First-principles data

## Cd4S3Te [R3m, rhombohedral]
r²SCAN results
remark: without LO-TO splitting
highest optical phonon frequency at Γ: 290 cm-1

## W4Nb3Mo [Cm]
PBEsol results
remark: without LO-TO splitting
highest optical phonon frequency at Γ: 281 cm-1

## LiZn2AlS4 [I-42m]
r²SCAN results
remark: without LO-TO splitting
highest optical phonon frequency at Γ: 438 cm-1

## tantalum diboride [Pmmn, orthorhombic]
r²SCAN results
remark: without LO-TO splitting
highest optical phonon frequency at Γ: 725 cm-1